At the DFT-r2SCAN level, orthorhombic BaLaGa₃O₇ [Cmm2] shows a Ba-projected ⟨ω_ph⟩ of 104 1/cm, a La-projected ⟨ω_ph⟩ of 124 1/cm, a Ga-projected ⟨ω_ph⟩ of 253 1/cm and an O-projected ⟨ω_ph⟩ of 425 1/cm. According to DFT-r2SCAN, GaTaO4 [Pna21] has a Ga-projected ⟨ω_ph⟩ of 222 1/cm, a Ta-projected ⟨ω_ph⟩ of 176 1/cm and an O-projected ⟨ω_ph⟩ of 475 1/cm. According to r²SCAN+rVV10, SrCa2Sb2 [P-3m1] has a Sr-projected ⟨ω_ph⟩ of 93 1/cm, a Ca-projected ⟨ω_ph⟩ of 166 1/cm and a Sb-projected ⟨ω_ph⟩ of 96 1/cm. At the r²SCAN+rVV10 level, orthorhombic Ba₂CaBi₂ [Cmc2₁] shows a Ba-projected ⟨ω_ph⟩ of 72 1/cm, a Ca-projected ⟨ω_ph⟩ of 165 1/cm and a Bi-projected ⟨ω_ph⟩ of 64 1/cm. At the r²SCAN+rVV10 level, monoclinic K₃AcBi₂S₆ [C2/m] shows a K-projected ⟨ω_ph⟩ of 122 1/cm, a Bi-projected ⟨ω_ph⟩ of 74 1/cm, an Ac-projected ⟨ω_ph⟩ of 83 1/cm and a S-projected ⟨ω_ph⟩ of 191 1/cm. At the DFT-r2SCAN level, chalcopyrite TlCuS₂ shows a Tl-projected ⟨ω_ph⟩ of 75 1/cm, a Cu-projected ⟨ω_ph⟩ of 115 1/cm and a S-projected ⟨ω_ph⟩ of 241 1/cm. According to DFT-r2SCAN, B2 YMg [Pm3̄m] has an Y-projected ⟨ω_ph⟩ of 104 1/cm and a Mg-projected ⟨ω_ph⟩ of 196 1/cm. At the r²SCAN+U level, h-MnInO₃ [P6₃cm] shows a Mn-projected ⟨ω_ph⟩ of 264 1/cm, an In-projected ⟨ω_ph⟩ of 165 1/cm and an O-projected ⟨ω_ph⟩ of 435 1/cm. According to DFT-r2SCAN, monoclinic CsAsOF₄ [P2₁/c] has a Cs-projected ⟨ω_ph⟩ of 60 1/cm, an As-projected ⟨ω_ph⟩ of 335 1/cm, an O-projected ⟨ω_ph⟩ of 529 1/cm and a F-projected ⟨ω_ph⟩ of 330 1/cm. At the DFT-r2SCAN level, TlAgZnF6 [P-31c] shows a Tl-projected ⟨ω_ph⟩ of 109 1/cm, an Ag-projected ⟨ω_ph⟩ of 83 1/cm, a Zn-projected ⟨ω_ph⟩ of 183 1/cm and a F-projected ⟨ω_ph⟩ of 259 1/cm. At the DFT-r2SCAN level, tetragonal BiAlRuO₆ [P4₂nm] shows a Bi-projected ⟨ω_ph⟩ of 149 1/cm, an Al-projected ⟨ω_ph⟩ of 364 1/cm, a Ru-projected ⟨ω_ph⟩ of 271 1/cm and an O-projected ⟨ω_ph⟩ of 456 1/cm. At the r²SCAN+rVV10 level, orthorhombic Ac₂NI₂Cl [Ibam] shows an Ac-projected ⟨ω_ph⟩ of 92 1/cm, a N-projected ⟨ω_ph⟩ of 411 1/cm, an I-projected ⟨ω_ph⟩ of 74 1/cm and a Cl-projected ⟨ω_ph⟩ of 185 1/cm. At the r²SCAN+rVV10 level, orthorhombic BiO(NO₃) [Pcca] shows a Bi-projected ⟨ω_ph⟩ of 100 1/cm, a N-projected ⟨ω_ph⟩ of 916 1/cm and an O-projected ⟨ω_ph⟩ of 440 1/cm. At the DFT-r2SCAN level, trigonal MgSnTeO₆ [P321] shows a Mg-projected ⟨ω_ph⟩ of 285 1/cm, a Sn-projected ⟨ω_ph⟩ of 211 1/cm, a Te-projected ⟨ω_ph⟩ of 265 1/cm and an O-projected ⟨ω_ph⟩ of 484 1/cm. At the r²SCAN+rVV10 level, orthorhombic CsCuO [Cmcm] shows a Cs-projected ⟨ω_ph⟩ of 59 1/cm, a Cu-projected ⟨ω_ph⟩ of 179 1/cm and an O-projected ⟨ω_ph⟩ of 395 1/cm. According to DFT-r2SCAN, rhombohedral NaSr₃SbO₆ [R3̄c] has a Na-projected ⟨ω_ph⟩ of 229 1/cm, a Sr-projected ⟨ω_ph⟩ of 144 1/cm, a Sb-projected ⟨ω_ph⟩ of 244 1/cm and an O-projected ⟨ω_ph⟩ of 388 1/cm. According to r²SCAN+rVV10, tetragonal Sr₂CuO₂Br₂ [I4/mmm] has a Sr-projected ⟨ω_ph⟩ of 138 1/cm, a Cu-projected ⟨ω_ph⟩ of 203 1/cm, an O-projected ⟨ω_ph⟩ of 353 1/cm and a Br-projected ⟨ω_ph⟩ of 107 1/cm. At the DFT-r2SCAN level, cubic HgAl₂S₄ [Fd3̄m] shows a Hg-projected ⟨ω_ph⟩ of 68 1/cm, an Al-projected ⟨ω_ph⟩ of 272 1/cm and a S-projected ⟨ω_ph⟩ of 268 1/cm. At the r²SCAN+rVV10 level, rhombohedral HgMnTe₂ [R3m] shows a Hg-projected ⟨ω_ph⟩ of 32 1/cm, a Mn-projected ⟨ω_ph⟩ of 182 1/cm and a Te-projected ⟨ω_ph⟩ of 89 1/cm. According to DFT-r2SCAN, hexagonal TiMn₂ [P6₃/mmc] has a Ti-projected ⟨ω_ph⟩ of 209 1/cm and a Mn-projected ⟨ω_ph⟩ of 213 1/cm. At the DFT-r2SCAN level, monoclinic Cu₂HgGeSe₃S [Cm] shows a phonon band centre of 150 1/cm, a Debye temp. (from avg. phonon frequency) of 288 K, a largest gap in the phonon spectrum of 45 1/cm, a zero-point energy (ZPE) of 27.9 meV per atom and a gravimetric heat capacity at constant volume (298 K) of 0.282 kJ/(kg K). At the DFT-r2SCAN level, triclinic CuV₃O₈ [P1̄] shows a Cu-projected ⟨ω_ph⟩ of 194 1/cm, a V-projected ⟨ω_ph⟩ of 362 1/cm and an O-projected ⟨ω_ph⟩ of 431 1/cm. At the r²SCAN+rVV10 level, tetragonal LuOBr [P4/nmm] shows a Lu-projected ⟨ω_ph⟩ of 132 1/cm, an O-projected ⟨ω_ph⟩ of 482 1/cm and a Br-projected ⟨ω_ph⟩ of 101 1/cm. According to r²SCAN+rVV10, cubic La₃In₅S₁₂ [Ia3̄d] has a La-projected ⟨ω_ph⟩ of 98 1/cm, an In-projected ⟨ω_ph⟩ of 125 1/cm and a S-projected ⟨ω_ph⟩ of 231 1/cm.